polar Pca2₁ phase of HfO2 with 6.25 cat.% Yb and compensating vacancies on 1.56% of O sites, unstressed, disorder represented by a single Hf30Yb2O63 quasirandom cell
functional: PBEsol
mean static relative permittivity at constant strain: 22.1
static k value along the long a-axis at fixed strain: 19.7
low-frequency dielectric constant along [010], clamped cell: 23.9
clamped static relative permittivity along the polar axis c: 22.7

Si44N62H26 supercell representing amorphous SiN:H with 20 at% H, one CH4 molecule, site of lowest insertion energy in one supercell, nearest atom of the unperturbed glass 2.1 Å from its center, tightest contact H–H 1.76 Å, thermal motion neglected
functional: r2SCAN+rVV10
remark: the glass is a bond-switching model
sum of the net Bader charges of the molecule's atoms: -0.01 e
maximum intramolecular bond distance: 1.090 angstrom
maximum host-atom displacement: 0.23 angstrom
E_strain (glass): 0.15 eV

B impurity at a coherent Ir(111)–Ru(0001) interface, one impurity atom per 0.77 nm², near-coincidence match of 1:1 surface cells, in-plane rotation 0°, misfit accommodated by straining the ruthenium 0.5% and 0.5%
functional: RPBE
remark: not checked against measurements; an idealized interface, with no sites tried inside the Ru
lowest segregation energy, referenced to an interstitial site in bulk Ir (negative values favour segregation): -0.21 eV

TiN(111), with a full layer of O in the places of the next N, after adsorbing 9.7 Cl per nm², 0.93 nm² cell
functional: r2SCAN+rVV10
remark: a rebuilt layer, which a real surface needn't reach
avg. Bader partial charge prior to modification, surface Ti binding 1 added Cl: 2.09 e
mean Bader charge of surface Ti bonded to 1 added Cl, after modification: 2.09 e
mean length of the intact back bonds to N, O before the modification (surface Ti bonded to 1 Cl of the added atoms): 2.058 Å
mean length of the intact back bonds to N, O after the modification (surface Ti bonded to 1 Cl of the added atoms): 2.013 Å

the reaction C6H6* → cyclo[CCHCHCHCHCH]* + H* on Ru(10-11)
functional: rev-vdW-DF2
carbon-hydrogen distance in the activated complex (bond being broken): 1.63 angstrom
rigid-slab imaginary frequency at the first-order saddle point, given as a positive number: 882 cm^-1
q_Bader(ads) at the TS: -0.64 e
zero-point energy contribution to the forward activation barrier: -0.15 eV

4H-carborundum, N interstitial next to a C interstitial, 4H polytype, charge +1, Cs symmetry, local vibrational mode: the 3rd highest of 5
functional: r2SCAN
harmonic vibrational frequency shift on substituting ¹³C for the defect's ¹²C: -4.0 cm^-1
Δω_harm (¹⁴N → ¹⁵N at the defect N): -10.0 cm^-1
harmonic isotope shift ν(¹³C) − ν(¹²C) for one C neighbor 1.34 Å from the defect's C: -30.3 cm^-1

adsorbed Al(C5H7O2)I2 on the mixed Al–Ni-terminated (110) facet of NiAl, acac: acetylacetonate
functional: rev-vdW-DF2
remark: this method missed its lab check on binding energies
adsorption free energy in the harmonic approximation at 200 °C and 10 Pa: 0.54 eV
adsorption free energy in the harmonic approximation at 300 °C and 10 Pa: 0.89 eV
adsorption free energy in the harmonic approximation at 400 °C and 10 Pa: 1.22 eV

β-ZrF4(100) surface, reaction Zr(PMe3)2* + 4 F* → Zr vacancy + ZrF4(PMe3)2(g) at a top Zr atom (originally bonded to 6 F), 1.54 nm² surface cell
functional: r2SCAN+rVV10
remark: not checked against measurements; a state may be metastable
etch product desorption energy: 3.97 eV

La-doped rutile TiO2 with 2 La replacing Ti and 1 O vacancy per 8 formula units, most stable arrangement found, (110)-oriented film, +2% in-plane biaxial strain, P1 symmetry, axes of the ideal rutile cell, a ≤ b
functional: PBEsol on r2SCAN+rVV10 geometries
remark: not checked against measurements; the rutile cell is partly reconstructed; for one orientation of the dopants
mean Z*aa(O): -2.43 e
mean oxygen dynamical effective charge along the b axis: -2.50 e
mean oxygen Born dynamical charge along c: -2.85 e

clean Cu(111), reaction Zr(NMe2)4 → C8H23N4Zr* + H* (by C-H scission; Zr(NMe2)4 = tetrakis(dimethylamido)zirconium) at a full inhibitor layer of acetic acid (bound by AcOH → C2H3O2* + ½ H2; 6.7 per nm²), 1.48 nm² supercell
functional: rev-vdW-DF2//r2SCAN+rVV10
remark: not checked against measurements; the inhibitors move aside, over an unknown barrier
reaction energy before product desorption, relative to the separated reactants: -0.04 eV

YSi (yttrium monosilicide) (Cmcm), Y interstitial
functional: PBEsol + dilute-defect thermodynamics
remark: not checked against measurements
low-temperature effective formation energy at exact stoichiometry: 6.22 eV

β-gallium sesquioxide, Pd interstitial, at the lowest point of the migration energy curve
functional: r2SCAN
remark: not checked against measurements
algebraically smallest eigenvalue of Pij, the elastic dipole tensor, in the 0 charge state (positive if the crystal expands): 14.0 eV
intermediate principal elastic dipole component, charge 0 (sign convention: positive = expansive): 21.6 eV
largest principal value of the elastic dipole tensor in charge state 0 (positive for lattice expansion): 23.2 eV